Simulation summary

DFT (r2SCAN) run on TaNb2 (I4/mmm) finished: bulk modulus = 185 GPa